Computed values

β-Si₃N₄(0001) termination carrying 6.0 OH + 6.0 NH per nm², Hf atom (in Cl3Hf; bonded to 3 Cl, and to O of the surface) of the adsorbed product of the step O-H* + HfCl4 → O-HfCl3* + HCl, coverage 0.67 per nm² by r²SCAN+rVV10 (remark: the surface is metastable, as it has a lower form; the product may have lower forms) → shortest Hf–Cl bond 2.31 Å, longest Hf–Cl bond length 2.33 Å, adsorbate–substrate bond distance d(Hf–O) 1.89 Å, z − z(top heavy atom of the adsorbate-free surface) 1.9 Å
non-crystalline In–Ga–Zn oxide with [In]:[Ga]:[Zn] = 3:1:2, Zn atom (neighbours O at 1.87, 1.91, 2.07 and 2.23 Å; H at 1.96 Å; nearest metal Zn at 2.88 Å; 1.96 Å from the defect) at an O vacancy holding two H (charge +1; as two H on metals; the missing O was bonded to 2 In, 1 Ga and 1 Zn; nearest metals In at 2.1 Å, In at 2.1 Å, Ga at 2.3 Å, Zn at 2.8 Å and Ga at 3.3 Å) by r²SCAN (remark: a learned potential made the glass; the isotropic part lacks core polarization; this form is never the stable one in HSE06) → isotropic ⁶⁷Zn hyperfine coupling constant -45.3 MHz, smallest-magnitude ⁶⁷Zn A-tensor principal component -37.9 MHz, ⁶⁷Zn hyperfine principal value (intermediate in magnitude) -40.8 MHz, ⁶⁷Zn hyperfine tensor eigenvalue of greatest magnitude -57.3 MHz
O-deficient site (V_O) with added N close to the a-Al₂O₃/a-InGaZn₄O₇ interface, 1.9 Å into the amorphous Al2O3 from interface 1 by HISS (remark: one site in one model; a metastable level in HSE06; includes a wider rearrangement of the stack; its depth differs with its charge; the same calculation in HSE06 missed its lab check) → (+3/+2) charge transition level above the a-InGaZn₄O₇ VBM 2.78 eV, (+2/+1) charge transition level above the a-InGaZn₄O₇ VBM 2.15 eV
EtCpH/Ru(0001), EtCpH: 1-ethylcyclopentadiene by detailed balance with unit sticking on rev-vdW-DF2 (remark: this method missed its lab check on binding energies) → desorption rate constant at 200 °C, log10(k/s⁻¹) -7.5, desorption rate constant at 300 °C, log10(k/s⁻¹) -3.0, desorption rate constant at 400 °C, log10(k/s⁻¹) 0.2
(001)-oriented silicon (2×1 surface, bare apart from the active site), band of the Si-Si stretch of SiH2 bonded to two Si (mixed with the motion of the slab's own bonds; the higher in wavenumber of 2 such; one mode per cell) at the reacting site before the step SiH2* → Si* + H2(g) (bridging the two atoms of one dimer (Si and Si)), 2.4 nm² cell by r²SCAN+rVV10 → d_avg of the bonds involved in the stretching mode 2.321 Å, axial component of the bond's Cartesian interatomic force constant 8.8 eV/Å², participation of the named motion in the band 69 %
gaseous Si2H5Cl, name: chlorodisilane by ωB97M-V without VV10//ωB97X-D3(BJ) → permanent dipole moment 1.39 D, electronic contribution to the mean static polarizability 10.8 Å3
reaction CoCp(CO)* → Co(Cp)* + CO* on Al/Co-terminated CoAl(110) by optB88-vdW//rev-vdW-DF2 (remark: the same calculation in rev-vdW-DF2 missed its lab check) → Ea from the adsorbed reactant 0.17 eV
InGaZnO₄ [P2/m, no. 10], O–Mg defect pair (Oᵢ–Mg(Zn)), with its cations ordered, in its lowest form at each charge by r²SCAN (remark: the pair may not be bound; not checked against measurements) → lowest principal elastic dipole moment at charge 0 (positive sign: defect expands the lattice) 5.9 eV, middle principal value of the elastic dipole tensor Pij at q = 0 (positive = expands the crystal) 9.7 eV, largest principal value of the elastic dipole tensor in charge state 0 (positive for lattice expansion) 12.9 eV
Sc₃Ni₂Si₃ [Cmcm, no. 63], r2SCAN structure, axes a < b < c by LAK → Sharvin conductance per unit area through the (001) plane 0.203 ×10¹⁵ S/m², Sharvin conductance per unit area through the (100) plane 0.298 ×10¹⁵ S/m², Sharvin conductance per unit area through the (010) plane 0.292 ×10¹⁵ S/m², Sharvin conductance per unit area through the (110) plane 0.298 ×10¹⁵ S/m², Sharvin conductance per unit area through the (101) plane 0.290 ×10¹⁵ S/m², Sharvin conductance per unit area through the (011) plane 0.263 ×10¹⁵ S/m²
CHCHCHCHCHC(ads) on TiN(100) with N/Ti termination by rev-vdW-DF2 → closest C(ads)–N(surf) contact 1.40 Å, closest C(ads)–Ti(surf) contact 2.09 Å, closest H(ads)–Ti(surf) contact 2.14 Å, length of the longest C-C bond within the adsorbed species 1.44 Å
the sublimation W2Br8S2(s) → W2Br8S2(g), molecular crystal, space group P21/c, 2 formula units per primitive cell by r²SCAN-D4//rev-vdW-DF2 (remark: the same calculation in rev-vdW-DF2 missed its lab check on differences between like compounds) → electronic sublimation energy (no vibrational corrections) 142.9 kJ mol⁻¹, sublimation enthalpy ΔH_sub at 298 K 137.9 kJ mol⁻¹, static sublimation energy (D4 dispersion term only) 91.7 kJ mol⁻¹
O-deficient, Mn-doped monoclinic ZrO₂ (P21/c), 3.12% of cation sites holding Mn and 1.56% of O sites empty for charge neutrality, stress-free, one quasi-random Zr31MnO63 cell by r²SCAN+rVV10 (remark: not checked against measurements) → Hill average of the bulk modulus, KH 183 GPa, arithmetic mean of the Voigt and Reuss shear moduli 89 GPa